DFT results

vdW-DF3-opt2 predicts that HgIn2Se2 (space group R-3m) has a net magnetic moment μ of 0.0 Bohr magnetons per atom.
r2SCAN+U gives LuSc7Cr8Te8O48 (space group P-1) a net magnetic moment μ of 0.0 Bohr magnetons per atom.
r2SCAN predicts that CsZn₄(BO₃)₃ (space group P2/c, no. 13) has a net magnetic moment μ of 0.0 Bohr magnetons per atom.
HSE06 predicts that MgCdSn₂P₄ (space group I4̄, no. 82) has a net magnetic moment μ of 0.0 Bohr magnetons per atom.
r2SCAN gives LiNdO₂ (space group P2₁/c, no. 14) (remark: 4f moments left out) a net magnetic moment μ of 0.0 Bohr magnetons per atom.
r2SCAN gives TaTeS (space group P2₁/m, no. 11) a net magnetic moment μ of 0.0 Bohr magnetons per atom.
r2SCANh predicts that La₁₂Ag₃CuGe₄S₂₈ (space group P3, no. 143) has a net magnetic moment μ of 0.0 Bohr magnetons per atom.
B3LYP gives SrCa₇Zn₂₄O₃₂ (space group P1, no. 1) a net magnetic moment μ of 0.0 Bohr magnetons per atom.
r2SCAN predicts that CoSn₃ (space group Cmce, no. 64) has a net magnetic moment μ of 0.0 Bohr magnetons per atom.
r2SCAN predicts that MgZn₂S₃ (space group Cmc2₁, no. 36) has a net magnetic moment μ of 0.0 Bohr magnetons per atom.
r2SCAN predicts that Cu₁₆MnMo₇O₃₂ (space group P1, no. 1) has a net magnetic moment μ of 0.0 Bohr magnetons per atom.
r2SCAN+rVV10 predicts that NaTaSb₂ (space group R3̄m, no. 166) has a net magnetic moment μ of 0.0 Bohr magnetons per atom.
r2SCAN gives Sc₄NiZn (space group F4̄3m, no. 216) a net magnetic moment μ of 0.0 Bohr magnetons per atom.
PBEsol predicts that PtSbTe (space group P2₁3, no. 198) has a net magnetic moment μ of 0.0 Bohr magnetons per atom.
r2SCAN predicts that thorium sesquiselenide (space group Pnma, no. 62) (remark: the magnetic order is undecided) has a net magnetic moment μ of 0.1 Bohr magnetons per atom.
r2SCAN predicts that layered perovskite cesium antimony bromide has a net magnetic moment μ of 0.0 Bohr magnetons per atom.
r2SCAN+U+rVV10 predicts that Mg₄VO₅ (space group C2/m, no. 12) has a net magnetic moment μ of 0.0 Bohr magnetons per atom.
r2SCAN+rVV10 gives N3SO2F (space group Cc) a net magnetic moment μ of 0.0 Bohr magnetons per atom.
rev-vdW-DF2 predicts that titanium triselenide (space group P2₁/m, no. 11) has a net magnetic moment μ of 0.0 Bohr magnetons per atom.
r2SCAN+rVV10 gives AgRuF₇ (space group P2₁/c, no. 14) a net magnetic moment μ of 0.0 Bohr magnetons per atom.
r2SCAN+rVV10 gives NaCa2Cl5 (space group Cmcm) a net magnetic moment μ of 0.0 Bohr magnetons per atom.
r2SCAN+U gives Li2VSiO5 (space group P4/nmm) a net magnetic moment μ of 0.0 Bohr magnetons per atom.
r2SCAN gives Cu₂GeSeS₂ (space group Cc, no. 9) a net magnetic moment μ of 0.0 Bohr magnetons per atom.
r2SCAN gives Sc₅S₃ (space group Pnma, no. 62) a net magnetic moment μ of 0.0 Bohr magnetons per atom.
HSE06+D3 gives ScInTe₃ (space group R3m, no. 160) a net magnetic moment μ of 0.0 Bohr magnetons per atom.
r2SCAN predicts that Sr₂Al₃Ge (space group Cm, no. 8) has a net magnetic moment μ of 0.0 Bohr magnetons per atom.
HSE06 gives Gd₂HfO₅ (space group Cmcm, no. 63) a net magnetic moment μ of 0.0 Bohr magnetons per atom.
r2SCAN predicts that W₁₅Ru₄₈Ir (space group Fmm2, no. 42) has a net magnetic moment μ of 0.0 Bohr magnetons per atom.
r2SCAN gives Hf₅O₂N₅ (space group C2/m, no. 12) a net magnetic moment μ of 0.0 Bohr magnetons per atom.
r2SCAN gives PdCrTe₄ (space group P2/m, no. 10) a net magnetic moment μ of 0.0 Bohr magnetons per atom.
r2SCAN+rVV10 predicts that Na2Pb3Br8 (space group C2/m) has a net magnetic moment μ of 0.0 Bohr magnetons per atom.
r2SCANh gives Rb₄LaBi(IO₃)₁₀ (space group C2, no. 5) a net magnetic moment μ of 0.0 Bohr magnetons per atom.